Computed values

Crystal & System & Theory & Remark & Activation barrier from the adsorbed reactant [eV] \\
\hline
reaction Mo((CH3)3CN)2Cl2* → Mo(CH3C(CH2)(CH3)N)((CH3)3CN)Cl2* + H* on Mo(110) precovered with 14.3 Zn per nm² & 1.75 nm² cell & RPBE//rev-vdW-DF2 & an adsorbed state may be short-lived; the reactant is unbound in this method, so this means little & 1.95 \\